Computed values

Calculations on Sb_Cd⁰ in CsKCd2Sb2 (space group No. 164) (24-atom cell) with HLE17 (remark: doubtful: the moment doesn't fit the electron count, so bands are partly filled on this k-mesh) yield a net spin moment of the cell of 0.637 μB and a largest spin moment on one atom of 0.151 μB.

Calculations on a neutral vanadium-on-Sr antisite in SrAlVO5 (space group No. 15) (32-atom cell) with r2SCAN+D3(BJ) yield a net spin moment of the cell of 3 μB and a largest spin moment on one atom of 2.188 μB.

With MS0, we obtain for Va_F⁰ (site 3 of 3) in MgCoF5 (space group No. 15) (28-atom cell) (remark: not the ground state) a net spin moment of the cell of 15 μB and a largest spin moment on one atom of 3.237 μB.

With GGA-PBEsol, we obtain for Mg substituting for Bi in Ba2BiTaO6 (space group R-3) (1 in 4) (remark: doubtful) a net spin moment of the cell of 0.388 μB and a largest spin moment on one atom of 0.019 μB.

With revTPSS, we obtain for Va_Se⁰ (site 2 of 3) in ordered HfS0.5Se1.5 (space group No. 156) (24-atom cell) (remark: doubtful: the moment doesn't fit the electron count, so bands are partly filled on this k-mesh) a net spin moment of the cell of 1.556 μB and a largest spin moment on one atom of 0.226 μB.

With BLYP+U, we obtain for V substituting for Cu in CuBC4N4 (space group P-43m) (1 in 4) a net spin moment of the cell of 4 μB and a largest spin moment on one atom of 2.610 μB.

Calculations on Va_F⁰ (next to 1 H and 1 Mn) in K2H2MnOF5 (space group No. 11) (44-atom cell) with GGA-PBEsol (remark: not the ground state) yield a net spin moment of the cell of 17 μB and a largest spin moment on one atom of 3.808 μB.

Calculations on a neutral Ti-on-Ni antisite (13-fold site) in Ti3Co4Ni2Al3 (space group P4mm) (48-atom cell) with r2SCAN meta-GGA (remark: doubtful) yield a net spin moment of the cell of 10.3 μB and a largest spin moment on one atom of 1.443 μB.